DFT results

PBEsol predicts that the (100) surface of Ru3CoAl4 in I4/mmm (10.4 Å film) has a density of states within about 0.2 eV of the Fermi energy of 0.919 states/eV per atom. r2SCAN predicts that BaMgCu2 in R-3m, rhombohedral has a density of states within about 0.2 eV of the Fermi energy of 0.550 states/eV per atom and a ⟨vF⟩ of 5.604 10⁵ m/s. LDA predicts that the (100) surface plane of Ti4Co in I4/m, tetragonal (d_slab = 7.0 Å) has a density of states within about 0.2 eV of the Fermi energy of 1.281 states/eV per atom. PBEsol gives the (100) surface of K3NiO2 in P42/mnm (12.0 Å film) a density of states within about 0.2 eV of the Fermi energy of 0.973 states/eV per atom, a spin polarization near EF of -95.40 % and a largest single-site spin moment (m_max) of 0.834 μB.